Task: estimate the PBEsol ΔSCF on r2SCAN+rVV10 geometries result for a C atom (bonded to 3 H and N; one of 4 alike) of intact adsorbed Hf(NEtMe)4 on clean (-111) face of ZrO2 in the monoclinic phase (adsorbed at a surface density of 0.75 × 10¹⁴ per cm²) (remark: not checked against measurements).
Answer: C 1s CLS (reference: C bound to 3 H and 1 N in gas-phase TEMAHf) -0.79 eV

Task: estimate the PBEsol ΔSCF on r2SCAN+rVV10 geometries result for a C atom (bonded to H and C, and to 2 Rh of the surface; one of 2 alike) of intact adsorbed C2H2 on bare Rh(111) (coverage 1.01 per nm²) (remark: not checked against measurements).
Answer: C 1s binding energy shift vs. C bound to H and C in gaseous C2H2, after adding the work function of the adsorbate-free surface -2.52 eV

Task: estimate the r2SCAN ΔSCF on r2SCAN+rVV10 geometries result for a C atom (in a molecule with no bond to the surface; bonded to 2 O and C) of intact adsorbed EtCOOH on amorphous SiO2 with 4.1 OH groups/nm² (adsorbed at a surface density of 0.69 × 10¹⁴ per cm²) (remark: not checked against measurements; one small patch, and a learned potential made the glass; the surface is metastable, as it has a lower form).
Answer: core-level C 1s binding-energy shift (relative to C bonded to 2 O and C in gaseous EtCOOH) -0.39 eV, initial-state part of the C 1s shift (relative to C bonded to 2 O and C in gaseous EtCOOH) 0.57 eV and final-state (screening) part of the C 1s shift (relative to C bonded to 2 O and C in gaseous EtCOOH) -0.96 eV

Q: What does RPBE ΔSCF on r2SCAN+rVV10 geometries give for a C atom (in C2H5; bonded to 3 H and C) of the adsorbed product of the step ZnEt2 → ZnEt* + Et* on Ru(0001) slab with an ordered (2×2) overlayer of O adatoms in threefold hcp positions (¼ monolayer) (adsorbed at a surface density of 0.99 × 10¹⁴ per cm²) (remark: not checked against measurements; the product may have lower forms)?
A: The C 1s core-level shift vs. C bonded to 3 H and C in gaseous DEZ (adsorbate-free surface work function added) is -0.96 eV.

Q: What does r2SCAN ΔSCF on r2SCAN+rVV10 geometries give for a C atom (bonded to 3 H and N; one of 2 alike) of intact adsorbed SiMe3(NMe2) on Mo(110) (clean surface) (adsorbed at a surface density of 0.89 × 10¹⁴ per cm²) (remark: not checked against measurements; at best metastable, as a reacted form is lower)?
A: The C 1s core-level shift vs. C bound to 3 H and N in gas-phase DMATMS after adding the work function of the adsorbate-free surface is -0.64 eV, the C 1s XPS binding energy shift due to initial-state effects, relative to C attached to 3 H and N in N-(trimethylsilyl)dimethylamine (TMSDMA) vapor, with the surface's pre-adsorption work function added is 2.04 eV and the final-state component of the C 1s CLS vs C bonded to 3 H and N in Me3SiNMe2(g), with the adsorbate-free surface work function Φ added is -2.68 eV.

Task: estimate the PBEsol ΔSCF on r2SCAN+rVV10 geometries result for a C atom (bonded to 3 H and C) of intact adsorbed EtSH on OH-terminated anatase TiO2(001) (4.7 terminal OH nm⁻²) (adsorbed at a surface density of 0.78 × 10¹⁴ per cm²) (remark: not checked against measurements; the real surface's full reconstruction is left out).
Answer: C 1s binding energy shift relative to C bonded to 3 H and C in gas-phase ethanethiol -0.62 eV

Q: What does HSE06 ΔSCF on r2SCAN+rVV10 geometries give for a C atom (in C5H15N2Si; bonded to 3 H and N; one of 4 alike) of the adsorbed product of the step N-H* + SiMe2(NMe2)2 → N-SiMe(NMe2)2* + CH4 on β-Si3N4 (0001) with surface densities of 6.0 nm⁻² for NH2 and 6.0 nm⁻² for NH (adsorbed at a surface density of 0.67 × 10¹⁴ per cm²) (remark: not checked against measurements; the product may have lower forms)?
A: The C 1s XPS chemical shift vs. C bonded to 3 H and one N in gas-phase BDMADMS is -1.17 eV.

Task: estimate the PBEsol ΔSCF on r2SCAN+rVV10 geometries result for a C atom (bonded to 2 H and 2 C) of intact adsorbed EtCOOH on amorphous Al2O3 with 7.2 OH groups/nm² (adsorbed at a surface density of 0.90 × 10¹⁴ per cm²) (remark: not checked against measurements; one small patch, and a learned potential made the glass; the surface is metastable, as it has a lower form).
Answer: core-level C 1s binding-energy shift (relative to C bonded to 2 H and 2 C in gaseous EtCOOH) -0.35 eV

Task: estimate the r2SCAN ΔSCF on r2SCAN+rVV10 geometries result for a C atom (in CO; bonded to O, and to Al of the surface) of the adsorbed product of the step Mo(CO)6 → Mo(CO)5* + CO* on Al(111) (clean surface) (adsorbed at a surface density of 0.91 × 10¹⁴ per cm²) (remark: not checked against measurements; the product may have lower forms).
Answer: chemical shift ΔE_b of the C 1s photoelectron line after adding the work function of the surface without adsorbates, taking C attached to O and Mo in gas-phase Mo hexacarbonyl as zero -3.48 eV, initial-state part of the C 1s shift (relative to C bonded to O and Mo in gaseous hexacarbonylmolybdenum, after adding the adsorbate-free surface's work function) -0.14 eV and final-state (screening) part of the C 1s shift (relative to C bonded to O and Mo in gaseous hexacarbonylmolybdenum, after adding the adsorbate-free surface's work function) -3.34 eV

Task: estimate the PBEsol ΔSCF on r2SCAN geometries result for C on B's site in BN [F-43m] (charge -1, atom: C with 3 N at 1.48 to 1.49 Å and 1 B at 1.61 Å, part of the defect) (remark: such values missed their lab check).
Answer: C 1s XPS chemical shift vs. C on the N site (q = -1) 5.23 eV

Task: estimate the r2SCAN ΔSCF on r2SCAN+rVV10 geometries result for a C atom (bonded to H, 2 C and Ru; one of 4 alike) of intact adsorbed tricarbonyl(1,3-cyclohexadiene)ruthenium on hydroxylated monoclinic HfO2 (-111) facet with 2.3 terminal OH and 2.3 μ-OH groups per nm² (adsorbed at a surface density of 0.76 × 10¹⁴ per cm²) (remark: not checked against measurements).
Answer: core-level C 1s binding-energy shift (relative to C bonded to H, 2 C and Ru in gaseous Ru(chd)(CO)3, 1.43, 1.51 and 2.22 Å from its heavy neighbours) -0.19 eV, initial-state part of the C 1s shift (relative to C bonded to H, 2 C and Ru in gaseous Ru(chd)(CO)3, 1.43, 1.51 and 2.22 Å from its heavy neighbours) 0.68 eV and final-state (screening) part of the C 1s shift (relative to C bonded to H, 2 C and Ru in gaseous Ru(chd)(CO)3, 1.43, 1.51 and 2.22 Å from its heavy neighbours) -0.87 eV

Q: What does r2SCAN ΔSCF give for the (F_i–C_i) defect complex in silicon (charge -1, atom: C with 3 Si at 1.76 to 1.82 Å, part of the defect) (remark: such values missed their lab check; one k-point can split like atoms by about 0.3 eV)?
A: The C 1s XPS chemical shift vs. C on the Si site (q = 0) is -2.89 eV, the initial-state component of the C 1s XPS chemical shift, referenced to carbon substituting for silicon in the 0 charge state is -2.90 eV and the final-state contribution to the C 1s core-level shift relative to C on the Si site in charge state 0 is 0.01 eV.